monoclinic MgGa5(110) surface (C2/m, No. 12), 14.7 Å thick layer
functional: PBEsol
surface energy: 0.64 J m-2

tetragonal LaRhSn3(100) surface (I4mm, No. 107), 4.7 Å thick layer
functional: PET-MAD-S 1.6 (machine-learned potential)
surface energy: 0.81 J m-2

monoclinic InGaSe3(010) surface (Cc, No. 9), 6.0 Å thick layer
functional: PBEsol
surface energy: 0.32 J m-2

orthorhombic FeCo6Ga5(010) surface (Cmmm, No. 65), 18.1 Å thick layer
functional: PET-OMat-S (machine-learned potential)
surface energy: 1.38 J m-2

orthorhombic Ta2Ge(100) surface (Pnma, No. 62), 10.2 Å thick layer
functional: PET-OMAD-S (machine-learned potential)
surface energy: 2.98 J m-2

monoclinic Ca3Ga4Al2(010) surface (C2/m, No. 12), 6.6 Å thick layer
functional: SevenNet-0 (machine-learned potential)
surface energy: 0.76 J m-2

tetragonal Ag2CuSbSe4(100) surface (I-42m, No. 121), 8.6 Å thick layer
functional: MACE-MPA-0 (machine-learned potential)
surface energy: 0.39 J m-2

rhombohedral Zr2InN(11-20) surface (R-3m, No. 166), 4.9 Å thick layer
functional: HSE06
remark: doubtful: it includes the strain energy of another functional's geometry
surface energy: 1.66 J m-2

monoclinic ordered GaAs0.5Sb0.5(001) surface (P21, No. 4), 10.9 Å thick layer
functional: r2SCAN
surface energy: 0.39 J m-2

orthorhombic Hf3Rh2CuGaAl2(010) surface (Amm2, No. 38), 12.4 Å thick layer
functional: PBEsol
surface energy: 2.37 J m-2

orthorhombic RuSn4(010) surface (Ccce, No. 68), 11.8 Å thick layer
functional: optB86b-vdW
remark: doubtful: it includes the strain energy of another functional's geometry
surface energy: 0.69 J m-2

tetragonal Sr3MgIn2(110) surface (P4/mmm, No. 123), 5.7 Å thick layer
functional: r²SCAN+SOC
remark: doubtful: it includes the strain energy of another functional's geometry
surface energy: 0.55 J m-2

orthorhombic MnFeGe(010) surface (Pmmn, No. 59), 7.5 Å thick layer
functional: HSE06
remark: doubtful: it includes the strain energy of another functional's geometry
surface energy: 1.24 J m-2

tetragonal NbRu5Al4(110) surface (P4/mmm, No. 123), 4.3 Å thick layer
functional: HSE06
remark: doubtful: it includes the strain energy of another functional's geometry
surface energy: 2.66 J m-2

tetragonal La2SbO2(101) surface (I4/mmm, No. 139), 11.5 Å thick layer
functional: vdW-DF-cx
remark: doubtful: it includes the strain energy of another functional's geometry
surface energy: 0.97 J m-2

tetragonal ZrRhCuSi2(100) surface (I-4m2, No. 119), 3.7 Å thick layer
functional: HSE06
remark: doubtful: it includes the strain energy of another functional's geometry
surface energy: 2.12 J m-2

hexagonal CsMo3Te3(0001) surface (P63/m, No. 176), 11.4 Å thick layer
functional: SevenNet-l3i5+D3(BJ) (machine-learned potential)
surface energy: 0.81 J m-2

monoclinic VAu(010) surface (P21/m, No. 11), 4.1 Å thick layer
functional: PBEsol+D3(BJ)-ATM
surface energy: 2.41 J m-2

BaPd2Sb2 (P4/nmm), (100) surface, 9.4 Å film
functional: PET-OMat-S (machine-learned potential)
surface energy: 0.54 J m-2

monoclinic Ge6SiC(010) surface (Cm, No. 8), 3.8 Å thick layer
functional: PBEsol
surface energy: 0.71 J m-2

CaRuNiSi2 (I-4m2), (100) surface, 5.9 Å film
functional: HSE06
remark: doubtful: it includes the strain energy of another functional's geometry
surface energy: 1.81 J m-2

AlBN2 (P-4m2), (100) surface, 4.2 Å film
functional: r2SCAN
surface energy: 2.50 J m-2

monoclinic ordered CdS0.25Se0.75(010) surface (C2/m, No. 12), 5.9 Å thick layer
functional: r2SCAN
surface energy: 0.76 J m-2

monoclinic ZnSnAsSb(010) surface (Cc, No. 9), 4.3 Å thick layer
functional: r2SCAN
surface energy: 0.48 J m-2